Calculated properties

compound  symmetry  case  method  remark  E_f [eV]
CaRu2O6  P-31m  neutral Ca-on-Ru antisite, 27-atom cell, from the pure elements  r2SCAN  doubtful: the cells may be in different spin or electronic states, so their differences needn't come from the stated change  -3.54